Simulation summary

A Ga atom (bonded to 5 O; 3.88 Å from the defect) at interstitial H (charge -1; as H on metal; nearest metals In at 2.1 Å, In at 2.1 Å, Zn at 2.7 Å, Ga at 2.7 Å and In at 2.7 Å) in non-crystalline InGaZnO4 was studied in DFT-r2SCAN (remark: such values missed their lab check; a learned potential made the glass; usually not the lowest form at this charge; the sign means little, as η is near 1), where its C_Q(⁷¹Ga) equals -20.0 MHz and its electric field gradient asymmetry parameter equals 0.90.